Calculations on the etch step (*O)3Si(CH3) + HF(g) + H2O(g) → (*O)3SiF + CH4(g) + H2O(g) (HF replacing CH3, with H2O as the proton's relay) on amorphous SiO2 with 4.1 Si-CH3 per nm² (at the Si that starts bonded to O at 1.61, O at 1.64, O at 1.66 and C at 1.84 Å, whose 1.84 Å bond breaks, 1.45 nm² cell) with r2SCAN+rVV10 (remark: this method missed its lab check on barriers; a lower path may exist; may include the release of crowding strain; one patch of a glass that a learned potential made; one site of one small amorphous model) yield an activation energy from the adsorbed state of 2.48 eV, an energy of the transition state with respect to the infinitely separated reactants of 1.35 eV and an E_a,rev (from adsorbed products) of 3.54 eV.